DFT results

Pb3Sn2Se5 [C2/m] by SCAN -> formation energy from the elements -0.51 eV per atom
LiMgAlF6 [P312] by DFT (PBEsol) -> formation energy from the elements -3.45 eV per atom
W3NbS4Te4 [Pm, #6] by PBE+D3(BJ) -> formation energy from the elements -0.50 eV per atom
Ge2Si [Fm-3m] by DFT (PBE) -> formation energy from the elements 0.38 eV per atom
In4PAsSb2 [Ama2, #40] by SevenNet-0 (machine-learned potential) -> formation energy from the elements -0.15 eV per atom
Cu2SnGeO6 [R3, #146] by SevenNet-0 (machine-learned potential) -> formation energy from the elements -1.12 eV per atom
Ni2NBr [P3m1, #156] by DFT (PBEsol) -> formation energy from the elements 0.17 eV per atom
thortveitite-type Mg2As2O7 by WC (remark: doubtful: it includes the strain energy of another functional's geometry) -> formation energy from the elements -1.85 eV per atom
HfTiGe2 [Pmma, #51] by r²SCAN+rVV10 (remark: doubtful: it includes the strain energy of another functional's geometry) -> formation energy from the elements -0.49 eV per atom
In3AlN4 [R-3m] by DFT (PBEsol) -> formation energy from the elements -0.11 eV per atom
beta-WB [Cmcm, #63] by DFT (PBEsol) -> formation energy from the elements -0.42 eV per atom [expt.: WB (α, tetragonal Bg α-MoB-type, I41/amd): formation enthalpy -63 kJ/mol (298 K)]
InGa2N2As [Cm, #8] by PET-MAD-S 1.6 (machine-learned potential) -> formation energy from the elements -0.26 eV per atom
ScTi4TaGa8 [C2/m, #12] by PET-MAD-S 1.6 (machine-learned potential) -> formation energy from the elements -0.47 eV per atom
Ba3WS6 [Fm-3m, #225] by DFT (PBEsol) -> formation energy from the elements -1.27 eV per atom
SnZn3O4 [P3m1, #156] by DFT (PBE) (remark: doubtful: it includes the strain energy of another functional's geometry) -> formation energy from the elements -1.24 eV per atom
HfCoNiSi2 [Cmme, #67] by PET-OMat-S (machine-learned potential) -> formation energy from the elements -0.74 eV per atom
ScAl3O6 [R3, #146] by r2SCAN meta-GGA -> formation energy from the elements -3.45 eV per atom
TiO2-II by SCAN (remark: doubtful: it includes the strain energy of another functional's geometry) -> formation energy from the elements -3.42 eV per atom [expt.: TiO2 (phase not stated): formation enthalpy -944.7 kJ/mol (298 K)]
TiZr2TaSi4 [Pmm2] by LAK (remark: doubtful: it includes the strain energy of another functional's geometry) -> formation energy from the elements -0.35 eV per atom
SnSi5C6 [P3m1] by PET-OMat-S (machine-learned potential) -> formation energy from the elements 0.01 eV per atom
PbHgSSe [Pmm2, #25] by PET-MAD-S 1.6 (machine-learned potential) -> formation energy from the elements -0.36 eV per atom
Mn2NiSi [I-4m2, #119] by DFT (PBEsol) (remark: doubtful) -> formation energy from the elements -0.36 eV per atom
In2SbAlN4 [I-4, #82] by DFT (PBE) -> formation energy from the elements 0.05 eV per atom
MoGeSi [I4mm] by r2SCAN meta-GGA -> formation energy from the elements -0.26 eV per atom